Calculated properties

Formula; Symmetry; System; Functional; Result
tetragonal RbAuC2; P4/mmm; -; HSE06; computed minimum direct band gap 3.225 eV
cubic TiRuRhMg; F-43m; with the lattice vectors of TiRuRhIn; PBEsol; "electronic density of states near the Fermi level (within about 0.2 eV) 0.664 states/eV per atom; avg. Fermi velocity vF 4.571 10⁵ m/s; ħω_p (directional average) 5.242 eV; direction-averaged ρλ 9.077 10⁻¹⁶ Ω m²"